Task: estimate the DFT (r2SCAN) result for SrMnTeO₆ (P312, trigonal).
Answer: energy of formation -2.05 eV/atom

Task: estimate the r2SCAN+U+rVV10 result for Cu₃B₂O₆ (Cmmm, orthorhombic).
Answer: largest atomic moment 0.74 μB, magnetisation 0.00 T and lead of parallel spins over the best other order -17 meV per magnetic atom

Q: What does hybrid DFT (HSE06) give for LiSnSi₃P₄ (C2/m, monoclinic)?
A: The calculated band gap is 1.07 eV.

Q: What does hybrid DFT (HSE06) give for Tl₂Ge₅S₆ (P2₁/c, monoclinic)?
A: The calculated least direct gap is 1.29 eV.